Simulation summary

Crystal, Symmetry, Method, Energy of mixing from GaLuO3 and InLuO3 in the Cmcm structure [meV/atom]
Lu2GaInO6, C2/m, DFT-r2SCAN, 13.53